Calculated properties

- Ti5ZnGa2 in I4/mmm: DFT (PBEsol) average volume per atom 15.4 Å³/atom
- C₁₀H₈ in P2₁/c: rVV10 (remark: without LO-TO splitting) highest phonon wavenumber at q = 0 (without LO–TO splitting) 3108 cm^-1
- CaFeBi2O6 in R3: PET-OMat-S (machine-learned potential) softest optical mode frequency at q = 0 (negative if unstable) 104.1 cm^-1
- AuCl₃ in P2₁/c, at 2 GPa: r2SCAN+D3(BJ) maximum distance from Au to its first-shell neighbors 2.346 angstrom, ΔV/V0 -10.04 %
- CBrF₃ in Cmc2₁, on the lattice of CClF3: HSE06+D3 computed band gap 6.74 eV
- Rh5Cu3 in Cmmm: r2SCAN+rVV10 ΔHf 0.11 eV per atom
- Pb₇SnS₆Se₂ in C2/m: HSE06 hybrid DFT computed minimum direct band gap 0.674 eV
- LaPdAl5 in P4/mmm: LDA (VWN) computed band gap 0.00 eV
- AlGa₃AsSb₃ in P3m1, +2% biaxial strain in the (0001) plane, other dimensions held: r2SCAN meta-GGA D(E) averaged from about 0.2 eV below to about 0.2 eV above EF 0.033 states/eV per atom, strain energy 9.101 meV atom⁻¹, avg. in-plane stress (+ = tension) 2.599 GPa
- Hf₈NiCo₃ in P4/mmm, +2.25% biaxial strain in the (001) plane, other dimensions held: DFT (PBEsol) net magnetic moment μ 0.10 Bohr magnetons per atom
- Zr6FeZn5 in Immm: DFT (PBEsol) ΔHf -0.27 eV per atom
- Mo₄Co₃Ir in Pmm2, at 2 GPa: DFT (PBEsol) average volume per atom 13.0 Å³/atom